First-principles data

trigonal IrGe4 (space group P3121), Mg-on-Ge substitution (site 2 of 3), substituted fraction x = 1/24
functional: GAM
remark: doubtful: it includes the strain energy of another functional's geometry
energy of substitution: 0.85 eV

orthorhombic RaBiO2I (space group Cmcm), Te-on-I substitution, substituted fraction x = 1/8
functional: r²SCAN
energy of substitution: 2.37 eV

Pt3GaO8 (space group R-3m), Ge substituting for Ga, 1 in 4
functional: BEEF-vdW
remark: doubtful: it includes the strain energy of another functional's geometry
energy of substitution: -0.71 eV

BaTiO3 (space group C2221), Sc substituting for Ba (site 2 of 2), 1 in 6
functional: HSE
remark: doubtful: it includes the strain energy of another functional's geometry
energy of substitution: 0.92 eV